Calculated properties

bare Ni(111) surface, ordered monolayer of the alkyne C14H26 (R-C≡CH → RCC* + ½ H2, R = dodecyl), 4.81 molecules per nm², 1 per cell by BEEF-vdW on rev-vdW-DF2 geometries (remark: not checked against measurements; uncertain by about 0.2 μB) => adsorption-induced change in the spin magnetic moment of the ferromagnetic slab -1.2 μB per molecule
bare Co(0001) surface, ordered monolayer of the thiol C11H25NS (R-SH → RS* + ½ H2, R = 11-aminoundecyl), 3.81 molecules per nm², 1 per cell by optB88-vdW on rev-vdW-DF2 geometries (remark: not checked against measurements; uncertain by about 0.2 μB) => adsorption-induced change in the spin magnetic moment of the ferromagnetic slab -0.5 μB per molecule